Computed values

| Formula | Symmetry | Theory | Remark | Enthalpy of formation [eV per atom] |
|---|---|---|---|---|
| Hf$_2$TiGeO$_8$ | P1 | LDA | doubtful: it includes the strain energy of another functional's geometry | -3.32 |
| HfZr2Sn3N8 | C2/m | PBE | - | -0.59 |
| InGa$_3$P$_2$Sb$_2$ | Fmm2 | r2SCAN | doubtful: it includes the strain energy of another functional's geometry | -0.27 |
| Sc$_4$InN$_5$ | Immm | SevenNet-l3i5 (machine-learned potential) | - | -1.49 |